Ti₂Pt₂Pd [P4/mbm] by DFT-PBEsol -> bulk elastic modulus 199 GPa
La2Pt4AlSi3 [C222], Ge substituting for Si (4-fold site), 1 in 9 by DFT-PBEsol -> substitution energy E_sub 0.29 eV
LiMgWPd9 [I4/mmm] by TASK -> average DOS within approximately ±0.4 eV of the Fermi level 0.672 states/eV per atom
Sc₂Au₄ZnGa (112̄0) [R3̄m], 11.5 Å thick layer by DFT-PBEsol -> calculated bandgap 0.00 eV
Ti₂Ge (100) [P4/nmm], 11.0 Å thick layer by DFT-HSE06 -> average DOS within approximately ±0.2 eV of the Fermi level 0.893 states/eV per atom
SrRh₂B₂ [Fddd], O dopant on a B site, 1 in every 12 substituted by DFT-r2SCAN -> substitution energy E_sub -0.45 eV
HfP₂O₆F₂ [P3̄m1] by G0W0+BSE -> binding energy of the lowest Q = 0 exciton 1.440 eV, refractive index at 589 nm including excitonic effects 1.612
MnPt₅P [P4/mmm], neutral Mn-site vacancy, calculated in a cell of 28 atoms by AM05 -> average DOS within approximately ±0.4 eV of the Fermi level 0.602 states/eV per atom, spin polarization near E_F 27.31 %, total spin magnetic moment of the cell 12.78 μB, maximum atom-resolved spin moment 3.830 μB
Fe₂Pt₅Pd₅ [C2/m] by DFT-r2SCAN -> average DOS within approximately ±0.4 eV of the Fermi level 0.786 states/eV per atom, spin polarization near E_F -17.57 %, maximum atom-resolved spin moment 3.555 μB
2H-barium nickel trioxide [P6₃/mmc], Br dopant on an O site, with 2.78% bromine by DFT-r2SCAN -> calculated widest band gap in the vicinity of the Fermi level 0.537 eV, calculated energy gap between occupied and unoccupied states 0.305 eV
SrZn₃ (100) [Pmmn], 6.4 Å thick layer by DFT-PBEsol -> surface energy 0.80 J/m^2
B2 IrAl, Pd dopant on an Al site, 1 in every 16 substituted by DFT-PBEsol -> average DOS within approximately ±0.4 eV of the Fermi level 0.233 states/eV per atom
beta-zirconium monosilicide by DFT-HSE06 -> average DOS within approximately ±0.4 eV of the Fermi level 0.265 states/eV per atom
praseodymium tetraboride [P4/mbm] by rMS-RPBEl -> average DOS within approximately ±0.4 eV of the Fermi level 0.673 states/eV per atom, spin polarization near E_F 76.61 %, maximum atom-resolved spin moment 1.828 μB
Sr₄GaSi₃ [Pmm2], Al dopant on a Si site (site 1 of 3), 1 in every 12 substituted by AM05 -> average DOS within approximately ±0.4 eV of the Fermi level 0.438 states/eV per atom
Ru₂CuAl₃ (100) [P4/nmm], 4.2 Å thick layer by DFT (LDA) (remark: doubtful: it includes the strain energy of another functional's geometry) -> surface energy 2.38 J/m^2
ZrNi₂Si₂ [I4/mmm] by optB86b-vdW -> average DOS within approximately ±0.4 eV of the Fermi level 0.602 states/eV per atom
NbVCo₂ [P4/mmm], Ni dopant on a Co site, 1 in every 16 substituted by DFT-r2SCAN (remark: doubtful: it relaxed to a cell whose proportions differ from the given one's by over 8%) -> average DOS within approximately ±0.4 eV of the Fermi level 0.703 states/eV per atom, spin polarization near E_F 44.24 %, total spin magnetic moment of the cell 28.91 μB, maximum atom-resolved spin moment 1.637 μB
Li₂SrSnSe₄ (100) [I4̄2m], 3.5 Å thick layer by DFT-HSE06 -> calculated bandgap 2.80 eV
La₂Rh₃ZnP₄ [P4̄m2], In dopant on a Zn site, 1 in every 4 substituted by PET-MAD-S 1.6 (machine-learned potential) -> substitution energy E_sub 0.85 eV
SrHg₂In₂ (100) [I4/mmm], 4.6 Å thick layer by DFT-PBEsol -> surface energy 0.66 J/m^2
TlNiGaF₆ [P312], neutral O interstitial defect, vs. pure elements, 27 atoms/cell by DFT-HSE06 -> formation energy E_f 2.37 eV
Ba3YHf2O9 [P-3m1] by r2SCAN+rVV10 -> average DOS within approximately ±0.4 eV of the Fermi level 0.686 states/eV per atom
CaP3 [C2/m], (100) surface, 7.9 Å film by HSE12s (remark: doubtful: it includes the strain energy of another functional's geometry) -> surface energy 1.11 J/m^2
MgScRhZn [F4̄3m], Pd dopant on a Rh site, 1 in every 8 substituted by DFT-HSE06 -> average DOS within approximately ±0.4 eV of the Fermi level 0.476 states/eV per atom
Mn2Fe2PdNi3 [P4/mmm], (110) surface, 7.5 Å film by DFT-r2SCAN -> net magnetic moment μ 2.08 μB per atom
Cd₂Zn₃S₅ (010) [Cm], 5.8 Å thick layer by HISS -> ionization energy 6.93 eV
ScAuAgGa (110) [F4̄3m], 9.2 Å thick layer by DFT-HSE06 -> vacuum work function 3.96 eV
MnRhCoGa (110) [F4̄3m], 4.1 Å thick layer by DFT-PBEsol -> ⟨d_NN⟩ 2.443 Å, slab thickness between the outermost nuclei 2.314 Å, minimum atomic pair distance r_min 2.413 Å
C₂N₂H₅Cl [Cmc2₁], ultrathin sheet, 1 layer thick by r2SCAN+D3(BJ) (remark: doubtful) -> CBM depth below vacuum 2.00 eV
MgLa₂Cu₃Zn₄ [P4̄m2], neutral Cu-on-Mg antisite, vs. pure elements, 40 atoms/cell by DFT-r2SCAN -> formation energy E_f 0.15 eV
ZrP₂O₆F₂ [P3̄m1] by rVV10 (remark: doubtful) -> hole conductivity effective mass (directional harmonic mean) 2.232 m_0